Calculated properties

When BaPd2As (barium palladium arsenide) (space group I41/amd) is calculated with r2SCAN+rVV10 (remark: metallic, and in good metals electrons carry most of the heat), the K/μ is 4.12, the longitudinal sound velocity is 3.82 km/s, the speed of sound (transverse waves) is 1.63 km/s, the average acoustic velocity is 1.85 km/s, the θD is 183 K and the theoretical minimum κL is 0.44 W/m·K. We ran r2SCAN meta-GGA on the Hf-Ni-Ga compound Hf2Ni9Ga (space group P4/mmm) (remark: metallic, and in good metals electrons carry most of the heat) and found that its K/μ is 2.14, its longitudinal sound velocity is 5.45 km/s, its speed of sound (transverse waves) is 2.93 km/s, its average acoustic velocity is 3.27 km/s, its θD is 424 K and its theoretical minimum κL is 1.2 W/m·K. When RuSbO4 (space group I41md) is calculated with r2SCAN meta-GGA, the K/μ is 2.25, the longitudinal sound velocity is 7.19 km/s, the speed of sound (transverse waves) is 3.80 km/s, the average acoustic velocity is 4.25 km/s, the θD is 565 K and the theoretical minimum κL is 1.6 W/m·K. We ran r2SCAN meta-GGA on the Mg-Cu-In compound MgCu8In3 (space group P3m1) (remark: metallic, and in good metals electrons carry most of the heat) and found that its K/μ is 2.52, its longitudinal sound velocity is 4.59 km/s, its speed of sound (transverse waves) is 2.34 km/s, its average acoustic velocity is 2.62 km/s, its θD is 321 K and its theoretical minimum κL is 0.87 W/m·K. We ran r2SCAN meta-GGA on the Sc-Rh-Ga compound Sc5Rh2Ga5 (space group Immm) (remark: metallic, and in good metals electrons carry most of the heat) and found that its K/μ is 1.78, its longitudinal sound velocity is 5.56 km/s, its speed of sound (transverse waves) is 3.15 km/s, its average acoustic velocity is 3.50 km/s, its θD is 398 K and its theoretical minimum κL is 0.96 W/m·K. When the Ba-Ni-Zn-Ga compound BaNiZnGa2 (space group P4/mmm) is calculated with r2SCAN meta-GGA (remark: metallic, and in good metals electrons carry most of the heat), the K/μ is 1.70, the longitudinal sound velocity is 4.25 km/s, the speed of sound (transverse waves) is 2.44 km/s, the average acoustic velocity is 2.71 km/s, the θD is 293 K and the theoretical minimum κL is 0.67 W/m·K. When C14H13NO4 (space group Pc) is calculated with r2SCAN+rVV10, the K/μ is 3.07, the longitudinal sound velocity is 3.67 km/s, the speed of sound (transverse waves) is 1.75 km/s, the average acoustic velocity is 1.97 km/s, the θD is 280 K and the theoretical minimum κL is 0.92 W/m·K. We ran r2SCAN meta-GGA on Nb4MoSi3 (niobium molybdenum silicide) (space group I4/mcm) (remark: metallic, and in good metals electrons carry most of the heat) and found that its K/μ is 1.83, its longitudinal sound velocity is 7.09 km/s, its speed of sound (transverse waves) is 3.99 km/s, its average acoustic velocity is 4.44 km/s, its θD is 528 K and its theoretical minimum κL is 1.3 W/m·K.